{"formula": "Ba4SrSn5O15", "sg": "P4/mmm", "case": "conduction electrons", "xc": "HSE06+SOC", "S at carrier concentration 1e+18 cm⁻³ and T = 900 K [uV/K]": -434, "S at carrier concentration 1e+19 cm⁻³ and T = 900 K [uV/K]": -240, "S at carrier concentration 1e+20 cm⁻³ and T = 900 K [uV/K]": -80}
{"formula": "6H-CdI2", "sg": "P3m1", "case": "holes", "xc": "r²SCAN+SOC", "S at carrier concentration 1e+18 cm⁻³ and T = 900 K [uV/K]": 766, "S at carrier concentration 1e+19 cm⁻³ and T = 900 K [uV/K]": 568, "S at carrier concentration 1e+20 cm⁻³ and T = 900 K [uV/K]": 372, "S at carrier concentration 1e+21 cm⁻³ and T = 900 K [uV/K]": 189}